compound; case; theory; remark; log10 of the equilibrium fractional coverage by the intact molecule at 250 °C, ignoring reactions
amorphous SiO2 with 4.1×10¹⁴ OH/cm²; "RuO4 adsorbed on a full inhibitor layer of 1,3-dimethylimidazol-2-ylidene (bound by IMe + H* → C5H9N2*; 0.7 per nm²), 1.45 nm² surface unit cell, gas-phase pressure of 10 Pa"; transition-state theory on optB88-vdW//r2SCAN+rVV10; "not checked against measurements; one patch of a glass that a learned potential made; the slab has a lower form; with estimated vibrations"; -5.8